First-principles data

Task: estimate the PBEsol result for thallium arsenic selenide (space group R3m) (+1.5% uniaxial strain along [1-100]) (remark: without LO-TO splitting).
Answer: highest zone-center phonon 233 cm-1

Task: estimate the LAK result for Cu3PO4 (space group P-43m).
Answer: density of states within about 0.2 eV of the Fermi level 0.191 states/eV per atom

Q: What does LDA give for Ni4PdCo2Ru (space group P-4m2)?
A: The density of states within about 0.2 eV of the Fermi level is 1.569 states/eV per atom, the spin polarisation near the Fermi level is -23.26 % and the largest spin moment on one atom is 1.266 μB.

Q: What does PET-MAD-S 1.6 (machine-learned potential) give for Ga8Pt6Si (space group R-3)?
A: The shear modulus (Hill average) is 43.01 GPa, the Young's modulus (Hill average) is 117.2 GPa, the elastic constant C11 is 199.4 GPa, the elastic constant C12 is 109.9 GPa, the elastic constant C13 is 120.6 GPa and the elastic constant C33 is 183.0 GPa.

Task: estimate the PBEsol result for Hg2CdMgTe4 (space group I-42m) (remark: without LO-TO splitting).
Answer: highest zone-center phonon 243 cm-1

Task: estimate the PBEsol result for RhCoRu6 (space group Pm-3).
Answer: calculated band gap 0.00 eV

Task: estimate the PBEsol result for NbVO4 (space group Pmn21) (remark: without LO-TO splitting).
Answer: highest zone-center phonon 673 cm-1

Q: What does r2SCAN give for KCsSb3 (space group Fmmm)?
A: The lattice constant a is 9.232 Å, the lattice constant b is 10.94 Å, the lattice constant c is 17.73 Å, the density is 3.987 g/cm³ and the mean distance to the nearest neighbour is 3.217 Å.

Q: What does PBEsol give for SnCrSrCaO6 (space group F-43m)?
A: The density of states within about 0.2 eV of the Fermi level is 0.416 states/eV per atom, the spin polarisation near the Fermi level is 100 % and the largest spin moment on one atom is 1.890 μB.

Task: estimate the r2SCAN result for In9GaPb2 (space group P4/mmm).
Answer: formation energy 0.03 eV/atom

Q: What does PBEsol give for UFe4Si4 (space group I4/m) (+2.4% biaxial strain in the (001) plane) (remark: not the ground state)?
A: The density of states within about 0.2 eV of the Fermi level is 1.204 states/eV per atom, the spin polarisation near the Fermi level is 54.38 %, the largest spin moment on one atom is 1.984 μB and the energy relative to the unstrained cell is 10.72 meV/atom.

Task: estimate the vdW-DF-cx result for Ag3BiSe4 (space group I-42m) (-1.2% biaxial strain in the (001) plane).
Answer: volume 28.0 Å³/atom

Task: estimate the r²SCAN+rVV10 result for HgZn2P6F6 (space group C2/m).
Answer: volume 15.9 Å³/atom

Q: What does rSCAN give for ZnCdMg2O4 (space group P3m1) (+2.4% biaxial strain in the (0001) plane, other dimensions held)?
A: The hole mass (harmonic mean over directions) is 1.052 m_e.

Task: estimate the PBEsol result for Sr3MnO (space group Pm-3m).
Answer: density of states within about 0.2 eV of the Fermi level 0.943 states/eV per atom, shear modulus (Hill average) 24.12 GPa, Young's modulus (Hill average) 59.61 GPa, elastic constant C11 60.63 GPa, elastic constant C12 26.03 GPa and elastic constant C44 30.15 GPa

Q: What does HSE06+D3(BJ) give for SOI2 (space group P21/c) (at 1 GPa)?
A: The calculated smallest direct gap is 1.898 eV and the hole mass (harmonic mean over directions) is 0.748 m_e.